With r2SCAN+rVV10, we obtain for the reaction O-H* + SiH3(NSi2H6) → O-SiH3* + disilazane on methylated a-SiO2 representing SiOCH, with surface densities of 2.8 nm⁻² for Si-CH3 and 1.4 nm⁻² for OH (1.45 nm² periodic slab model) (remark: one patch of a glass that a learned potential made; the slab may have a lower form) a transition-state Bader charge of the reacting O atom of -1.58 e, a transition-state Bader charge of the reacting H atom of 0.56 e, a transition-state Bader charge of the reacting Si atom of 2.89 e and a transition-state Bader charge of the reacting N atom of -2.23 e.